First-principles data

According to r²SCAN+rVV10, CHF3 adsorbed on bare rutile TiO2(110) (coverage 0.87 per nm², intact) has an energy cost of deforming the surface to its adsorbed geometry of 0.06 eV, an adsorbate strain energy (distortion/interaction analysis) of 0.03 eV, an E_int between the deformed adsorbate and surface of -0.76 eV, a non-local van der Waals contribution to the adsorption energy of -0.25 eV, a ΔZPE_ads of 0.03 eV and a highest harmonic wavenumber of the adsorbate of 3157 cm-1.

At the r²SCAN level, polar orthorhombic Hf0.5Zr0.5O2 (space group 29) with a cation-site Ce fraction of 25% (no applied stress, one SQS realization with cell contents Hf12Zr12Ce8O64) shows a one third of the trace of the static dielectric tensor at fixed strain of 30.1, a static dielectric constant along the long a axis at fixed strain of 24.7, a static dielectric tensor component ε_22 at constant strain of 30.2 and an ε_c at fixed strain (static, polar axis) of 35.3.

According to LAK on r²SCAN geometries, an O atom (bonded to 3 Ga; 2.89 Å from the defect) at interstitial H (charge -1; as a hydroxyl; nearest metals Ga at 2.5 Å, Ga at 2.5 Å, Ga at 2.8 Å, Ga at 3.0 Å and Ga at 3.0 Å) in Ga2O3 in the amorphous phase (remark: such values missed their lab check; a learned potential made the glass; metals trap two of the electrons, and in HSE06 such forms are almost never as stable as charge +1; includes a lasting rearrangement of the glass; the sign means little, as η is near 1) has a ¹⁷O NMR quadrupolar coupling parameter C_Q of 4.79 MHz.

At the scalar-relativistic Hartree-Fock level, an isolated pair of neutral Ca and Fe atoms (lowest electronic state found, relative to the separate atoms) (remark: not checked against measurements) shows an interaction energy at a separation of 1.1 Å of 47.50 eV, an interaction energy at a separation of 1.2 Å of 32.52 eV, an interaction energy at a separation of 1.3 Å of 23.03 eV, an interaction energy at a separation of 1.4 Å of 17.05 eV, an interaction energy at a separation of 1.5 Å of 12.96 eV and an interaction energy at a separation of 1.6 Å of 9.886 eV.

At the r²SCAN level, an O vacancy near the interface of amorphous HfO2 on amorphous In3GaZn2O8 (1.2 Å into the amorphous In3GaZn2O8 from interface 1, total charge +1, reaction: H in the O vacancy → the vacancy + H on a nearby anion) (remark: one path at one site in one model; the products have a lower arrangement; only H's modes are counted; not checked against measurements) shows a zero-point vibrational energy (ZPVE) correction to the forward barrier height, with H of -0.047 eV, a change in forward barrier height due to zero-point energy, deuterated of -0.033 eV, a ΔE_ZPE,rev (H) of -0.170 eV, a zero-point vibrational energy correction to the reverse activation barrier, deuterium isotope of -0.120 eV, a ZPE(final state) − ZPE(initial state), H isotope of 0.123 eV and a zero-point energy contribution to ΔE of reaction, with deuterium of 0.087 eV.

At the r²SCAN level, wurtzite ZnO with 66.7% Mg on the cation sublattice (+1% biaxially strained (0001) film, disorder represented by a single Mg32Zn16O48 SQS, concerted polarization flip through the flat-layered hexagonal structure) (remark: not checked against measurements) shows an energy barrier to polarisation reversal, ΔE_b of 88.8 meV per formula unit and a ΔE(reversed − initial), same dopant site occupancy of -0.2 meV per formula unit.

At the PBE0-D3(BJ)//ωB97X-D3(BJ) level, the gas-phase dissociative ionization e⁻ + ZnCpEt → ZnEt⁺ + Cp + 2 e⁻ (remark: not checked against measurements) shows a thermochemical threshold E_th(0 K) of 9.92 eV.

According to LAK on r²SCAN geometries, an O atom (bonded to 4 In at 2.16 to 2.26 Å) in a-In–Ga–Zn–O with cation ratio In:Ga:Zn = 4:2:3 (sample 2, generated by quenching, no defect introduced) (remark: such values missed their lab check; a learned potential made the glass) has a ¹⁷O NMR quadrupolar coupling parameter C_Q of 2.25 MHz.

According to r²SCAN+rVV10, SOCl2 on clean NiAl(110) (coverage 1.08 × 10¹⁴ cm⁻², molecular state) (remark: at best metastable, as a reacted form is lower in r2SCAN+rVV10) has an energy cost of deforming the surface to its adsorbed geometry of 0.00 eV, an adsorbate strain energy (distortion/interaction analysis) of 0.00 eV, an E_int between the deformed adsorbate and surface of -0.38 eV, a non-local van der Waals contribution to the adsorption energy of -0.26 eV, a ΔZPE_ads of 0.01 eV and a highest harmonic wavenumber of the adsorbate of 1253 cm-1.

According to r²SCAN+rVV10, N atom adsorbed on the clean Ti(0001) surface (surface concentration 0.84E14 cm-2) (remark: the slab's magnetism is unchecked; the slab's magnetism is probably much exaggerated; some Bader basins are ill defined) has a net Bader charge of the adsorbate of -1.56 e.

At the rev-vdW-DF2 level, the reaction MoH2(Cp)* → MoH(Cp)* + H* on Si-terminated Mo3Si(110) (remark: this method puts whole depositions too far uphill) shows a reaction energy with each species adsorbed separately of -0.06 eV.

According to r²SCAN+rVV10, a Ga atom (in CH3Ga; bonded to C, and to 2 Ni and 2 Si of the surface) of reacted GaMe3 (split into CH3Ga (on Ni and Si) and 2 × CH3 (on Si)) on clean NiSi(010) (Pnma setting, b the shortest axis) (areal coverage of 0.89 per square nanometer) (remark: the thin slab distorts; the surface is metastable, as it has a lower form; other products may be lower) has a Ga–C bond length of 1.97 Å, a shortest adsorbate–surface Ga–Ni distance of 2.45 Å, a largest Ga(adsorbate)–Ni(surface) bond distance of 2.71 Å, a shortest adsorbate–surface Ga–Si distance of 2.50 Å, a largest Ga(adsorbate)–Si(surface) bond distance of 2.57 Å and a Δz above the uppermost heavy atom of the adsorbate-free surface of 1.5 Å.